DFT results

r2SCAN+rVV10 run on tetragonal BaZnBi2 (I4/mmm) finished: total magnetic moment per atom = 0.00 Bohr magnetons per atom
PBE run on rhombohedral Sc2BNH (R-3m) finished: total magnetic moment per atom = 0.00 Bohr magnetons per atom
r2SCAN+rVV10 run on tetragonal CsSeCN (P4/nmm) finished: total magnetic moment per atom = 0.00 Bohr magnetons per atom
PBE run on ZnGa2 (P4/mmm) finished: total magnetic moment per atom = 0.00 Bohr magnetons per atom
r2SCAN+rVV10 run on trigonal Li3TlCl2 (P-3m1) finished: total magnetic moment per atom = 0.00 Bohr magnetons per atom
r2SCAN+rVV10 run on trigonal Ba2NBr (P-3m1) finished: total magnetic moment per atom = 0.00 Bohr magnetons per atom
r2SCAN+rVV10 run on rhombohedral RbLuS2 (R-3m) finished: total magnetic moment per atom = 0.00 Bohr magnetons per atom
r2SCAN run on Tl2PdCl4 (P4/mmm) finished: total magnetic moment per atom = 0.00 Bohr magnetons per atom
r2SCAN run on monoclinic Na3PO2S2 (P21/c) finished: total magnetic moment per atom = 0.00 Bohr magnetons per atom
rev-vdW-DF2 run on HfBr2 (P-3m1) finished: total magnetic moment per atom = 0.00 Bohr magnetons per atom
PBEsol run on tetragonal Li2MoOsAl4 (P4/mmm) finished: total magnetic moment per atom = 0.00 Bohr magnetons per atom
r2SCAN run on V3Ga2Al7 (I4/mmm) finished: total magnetic moment per atom = 0.00 Bohr magnetons per atom
r2SCAN+rVV10 run on hexagonal CsMgBr3 (P63/mmc) finished: total magnetic moment per atom = 0.00 Bohr magnetons per atom
r2SCAN run on orthorhombic Li2PdCu (Immm) finished: total magnetic moment per atom = 0.00 Bohr magnetons per atom
r2SCAN+rVV10 run on rhombohedral ordered K0.5Na0.5BH4 (R-3m) finished: total magnetic moment per atom = 0.00 Bohr magnetons per atom
r2SCAN+rVV10 run on rhombohedral Rb2Au3SiAs (R3m) finished: total magnetic moment per atom = 0.00 Bohr magnetons per atom
r2SCAN run on orthorhombic LiMoSbO6 (Pbcn) finished: total magnetic moment per atom = 0.00 Bohr magnetons per atom
r2SCAN run on Au2O in the cuprite structure finished: total magnetic moment per atom = 0.00 Bohr magnetons per atom
r2SCAN run on tetragonal LaPaO4 (I41/amd) finished: total magnetic moment per atom = 0.00 Bohr magnetons per atom
r2SCAN run on monoclinic Rb2Ge2Se5 (C2/c) finished: total magnetic moment per atom = 0.00 Bohr magnetons per atom
PBEsol run on Li3Au3Sn2 (P-4m2) finished: total magnetic moment per atom = 0.00 Bohr magnetons per atom
r2SCAN run on rhombohedral Th2CP (R-3m) finished: total magnetic moment per atom = 0.00 Bohr magnetons per atom
r2SCAN run on Ba3LaCu8P15 (C2/c) finished: total magnetic moment per atom = 0.00 Bohr magnetons per atom
HSE06 run on alpha-WO3 (P4/nmm) finished: total magnetic moment per atom = 0.00 Bohr magnetons per atom